Computed values

Task: estimate the TASK result for non-crystalline Al-Sn-Zn oxide with Al, Sn and Zn in a 1:2:4 molar ratio (remark: a learned potential made the glass; not checked against measurements).
Answer: average conduction-band electron effective mass 0.332 m0

Q: What does hybrid DFT (HSE06) give for amorphous In–Sn mixed oxide, In:Sn = 5:1 in at.% (remark: a learned potential made the glass; not checked against measurements)?
A: The average conduction-band electron effective mass is 0.208 m0.

Q: What does TASK give for amorphous InGaZnO4 (remark: a learned potential made the glass; not checked against measurements)?
A: The average conduction-band electron effective mass is 0.292 m0.

Q: What does hybrid DFT (HSE06) give for amorphous Ga–Zn mixed oxide, Ga:Zn = 5:1 in at.% (remark: a learned potential made the glass; not checked against measurements)?
A: The average conduction-band electron effective mass is 0.298 m0.

Task: estimate the DFT (r2SCAN) result for non-crystalline In-Ga-Zn oxide with In, Ga and Zn in a 10:1:1 molar ratio (remark: a learned potential made the glass; not checked against measurements).
Answer: average conduction-band electron effective mass 0.200 m0

Q: What does hybrid DFT (HSE06) give for amorphous Ga2O3 (remark: a learned potential made the glass; not checked against measurements)?
A: The average conduction-band electron effective mass is 0.298 m0.

Q: What does TASK give for amorphous In–Y mixed oxide, In:Y = 5:1 in at.% (remark: a learned potential made the glass; not checked against measurements)?
A: The average conduction-band electron effective mass is 0.298 m0.

Task: estimate the hybrid DFT (HSE06) result for non-crystalline In-Ga-Zn oxide with In, Ga and Zn in a 1:1:2 molar ratio (remark: a learned potential made the glass; not checked against measurements).
Answer: average conduction-band electron effective mass 0.268 m0